Calculated properties

CaPt₄Ge₁₂ (Im3̄, cubic) was studied in r²SCAN, where its EFG V_zz (Pt) equals 6.30 ×10²¹ V/m² and its asymmetry parameter η of the Pt EFG tensor equals 0.00.
Within r²SCAN+U, MnFe₂Sb₂(PO₄)₆ (R3̄, rhombohedral) (at 300 K) is found to have a heat-capacity-weighted anharmonic phonon linewidth as a percentage of frequency of 4.1.
Li₂MnVSe₄ (P2/m, monoclinic) was studied in r²SCAN, where its average QTAIM atomic volume of Li equals 3.8 Å3, its average QTAIM atomic volume of Mn equals 11.1 Å3, its average QTAIM atomic volume of V equals 10.7 Å3 and its average QTAIM atomic volume of Se equals 30.3 Å3.
Within r²SCAN, NiPd₆Pt₂ (C2/m, monoclinic) is found to have an average QTAIM atomic volume of Ni of 11.2 Å3, an average QTAIM atomic volume of Pd of 14.7 Å3 and an average QTAIM atomic volume of Pt of 16.3 Å3.
Ti₂Mn₂Ir₂GeSi (P4̄m2, tetragonal) was studied in r²SCAN, where its EFG V_zz (Mn) equals -0.064 ×10²¹ V/m², its asymmetry parameter η of the Mn EFG tensor equals 0.47, its abs(C_Q) for Mn equals 0.510 MHz, its highest nuclear quadrupole resonance frequency of manganese equals 0.147 MHz, its EFG V_zz (Ir) equals -2.89 ×10²¹ V/m² and its asymmetry parameter η of the Ir EFG tensor equals 0.74.
Within r²SCAN with HSE06 band edges, C on O's site in BaGe4O9 (P321) (site 6g at 0.25 0.51 0.33) (remark: further charges may be stable; The perfect crystal gains by a distortion that a defect or a carrier set off in another calculation, so it is probably unstable at 0 K, and these numbers are for the undistorted form) is found to have a (-/0) charge transition level below the CBM of 1.06 eV.
Hf₅Co₄Pt (P4/mmm, tetragonal) was studied in r²SCAN, where its EFG V_zz (Pt) equals -15.3 ×10²¹ V/m² and its asymmetry parameter η of the Pt EFG tensor equals 0.00.
Cu₂HgSnTeS₃ (Cm, monoclinic) was studied in GW (G₀W₀@HSE06), where its calculated direct band gap equals 0.67 eV.
A V_{H} center in K₃Ge(OH)S₃·H₂O (P1̄, triclinic) (site 2i at 0.36 0.08 0.38, in equilibrium with the phases into which the crystal would decompose) was studied in r²SCAN with HSE06 band edges, where its defect formation energy ΔH_D,q (q = +1, E_F = E_V) equals 0.21 eV.
Within r²SCAN+rVV10 with HSE06 band edges, Mn on Al's site in Al2SbAs (P-4m2) (in the growth that favours it most) is found to have a defect formation energy ΔH_D,q (q = 0, E_F = E_V) of 0.95 eV.
Within r²SCAN with HSE06 band edges, Mg on Ga's site in Ag2GaBO4 (I-4) (in equilibrium with the phases into which the crystal would decompose) (remark: further charges may be stable) is found to have a defect formation energy ΔH_D,q (q = 0, E_F = E_V) of 0.62 eV.
Ba2LaFeO6 (Fm-3m) was studied in r²SCAN + spin-orbit coupling, where its O orbital moment for magnetization along [1 1 1̄] equals 0.002 μ_B and its O orbital moment for magnetization along [1 1̄ 0] equals 0.002 μ_B.
GaN with an a-TiO₁.₂₂N₀.₅₂ overlayer was studied in r²SCAN with hybrid band edges (remark: a learned potential made the glass; this method missed its lab check), where its hole tunneling barrier equals -0.089 eV.
Within r²SCAN, Mn4CoRu (Cmmm) is found to have a magnetic Curie temperature of 1140 K, a mean-field transition temperature T_MF of 1530 K and a Curie-Weiss temperature θ_CW of -1160 K.
EuIn4 (C2/m) was studied in r²SCAN+U, where its Curie-Weiss temperature θ_CW equals 8.6 K.
A V_{Ge}⁰ center in Hf₃Cu₄Ge₂ (P6̄2m, hexagonal) (Ge-rich) was studied in r²SCAN (remark: ends as Cu on Ge's site, 4.2 Å from a vacancy of Cu), where its total magnetic moment change ΔM equals 0.0 μ_B.
Y₃RhPt₂Sn₃ (P6̄2m, hexagonal) was studied in r²SCAN, where its EFG V_zz (Pt) equals 37.8 ×10²¹ V/m² and its asymmetry parameter η of the Pt EFG tensor equals 0.00.
KCuPaS₃ (Cmcm, orthorhombic) was studied in r²SCAN shifted to the HSE06 gap, where its direct absorption edge (α = 10 μm⁻¹) equals 3.98 eV.
TiFe₂Pd₈ (C2/m, monoclinic) was studied in r²SCAN + spin-orbit coupling, where its orbital magnetic moment of iron with spins along the b axis equals 0.059 μ_B, its Ti orbital magnetic moment (spin quantization axis along [0.47 0 1]) equals -0.004 μ_B and its Fe orbital magnetic moment (spin quantization axis along [0.47 0 1]) equals 0.064 μ_B.
emplectite BiCuS₂(100) with a rhombohedral InSe(0001) overlayer was studied in r²SCAN+rVV10 with HSE06 band edges (remark: this method missed its lab check), where its conduction-band edge of the film above that of the substrate equals -0.76 eV.
Within r²SCAN, VCr₂Ga (P4₂/mmc, tetragonal) is found to have a V 3d contribution to N(E_F) in states per eV per V atom of 0.62, a Cr 3d contribution to N(E_F) in states per eV per Cr atom of 0.36, a Ga 4s contribution to N(E_F) in states per eV per Ga atom of 0.023 and a Ga 4p contribution to N(E_F) in states per eV per Ga atom of 0.19.
Within HSE06 + spin-orbit coupling, conduction electrons in Zn₅Se₄S (P3m1, trigonal) is found to have a Seebeck coefficient α for a doping density of 1e+18/cm³ at 600 K of -341 uV/K, a Seebeck coefficient α for a doping density of 1e+19/cm³ at 600 K of -156 uV/K and a Seebeck coefficient α for a doping density of 1e+20/cm³ at 600 K of -51 uV/K.
Within r²SCAN with HSE06 band edges, interstitial B in Na3BP2 (P21/c) (remark: further charges may be stable) is found to have a (2+/3+) charge transition level above the VBM of 0.04 eV, a (2+/3+) charge transition level below the CBM of 2.57 eV, a (+/2+) charge transition level above the VBM of 0.17 eV, a (+/2+) charge transition level below the CBM of 2.44 eV, an acceptor ionization energy (-/0) of 1.34 eV and a (-/0) charge transition level below the CBM of 1.27 eV.
Co₅Pt (Cmmm, orthorhombic) was studied in r²SCAN, where its EFG V_zz (Pt) equals -1.14 ×10²¹ V/m² and its asymmetry parameter η of the Pt EFG tensor equals 0.64.